Q: What does PBE give for the (11-20) ordered Cd0.5Zn0.5O surface (P3m1, no. 156) (3.4 Å thick film)?
A: The ⟨d_NN⟩ is 1.946 Å, the distance between the top and bottom atomic planes of the slab is 1.760 Å and the min. internuclear distance is 1.890 Å.

Q: What does LDA give for the (100) Cu4Ni surface (C2/m, no. 12) (10.7 Å thick film)?
A: The ⟨d_NN⟩ is 2.429 Å, the distance between the top and bottom atomic planes of the slab is 9.774 Å and the min. internuclear distance is 2.396 Å.

Task: estimate the PBE+D3(BJ) result for a 2D slab of Zn2PBr (P3m1, no. 156) (2-layer stack).
Answer: ⟨d_NN⟩ 2.366 Å, thickness d from the bottommost to the topmost atom 10.53 Å and avg. interlayer spacing 6.845 Å

Q: What does PBEsol give for a (111) thin film of InSc3 (~8 Å thick, outermost In replaced by Al)?
A: The ⟨d_NN⟩ is 3.071 Å, the thickness d from the bottommost to the topmost atom is 5.195 Å and the nearest-neighbour separation between a substitutional atom and the host film is 2.994 Å.

Task: estimate the PBE result for the (11-20) surface of MgZn4SSe4 (R3m) (4.0 Å film).
Answer: ⟨d_NN⟩ 2.375 Å, distance between the top and bottom atomic planes of the slab 2.787 Å and min. internuclear distance 2.259 Å

Q: What does PBEsol give for the (110) zincblende InN surface (5.3 Å thick film)?
A: The ⟨d_NN⟩ is 2.085 Å, the distance between the top and bottom atomic planes of the slab is 3.640 Å and the min. internuclear distance is 2.057 Å.

Task: estimate the PBE result for the (100) face of Z phase (CrNbN) (7.6 Å thick film) (remark: doubtful).
Answer: ⟨d_NN⟩ 2.019 Å, distance between the top and bottom atomic planes of the slab 6.250 Å and min. internuclear distance 1.914 Å

Task: estimate the PBE result for the (0001) Mo2Nb surface (P-3m1, no. 164) (8.4 Å thick film).
Answer: ⟨d_NN⟩ 2.615 Å, distance between the top and bottom atomic planes of the slab 6.886 Å and min. internuclear distance 2.471 Å

Q: What does PBE give for the (11-20) Ti2CN surface (R-3m, no. 166) (6.1 Å thick film)?
A: The ⟨d_NN⟩ is 2.008 Å, the distance between the top and bottom atomic planes of the slab is 4.583 Å and the min. internuclear distance is 1.976 Å.

Q: What does PBE give for the (001) surface of AlPO4 (P21) (9.0 Å film)?
A: The ⟨d_NN⟩ is 1.568 Å, the distance between the top and bottom atomic planes of the slab is 7.128 Å and the min. internuclear distance is 1.475 Å.

Task: estimate the PBEsol result for the (110) ordered Sc0.5In0.5N surface (P4/mmm, no. 123) (4.6 Å thick film).
Answer: ⟨d_NN⟩ 2.181 Å, distance between the top and bottom atomic planes of the slab 2.384 Å and min. internuclear distance 2.084 Å

Q: What does PBE+D3(BJ) give for a 2D slab of Sn2TiSe6 (C2/m, no. 12) (2-layer stack)?
A: The ⟨d_NN⟩ is 2.632 Å, the thickness d from the bottommost to the topmost atom is 9.371 Å and the avg. interlayer spacing is 5.993 Å.